ordered Ta₀.₅Nb₂.₅Ir (space group P4̄m2, #115), neutral Nb-on-Ir antisite defect, supercell of 32 atoms; r2SCAN meta-GGA; mean radial displacement of the defect's first coordination shell (positive outward) 0.021 Å; largest displacement of a host atom 0.027 Å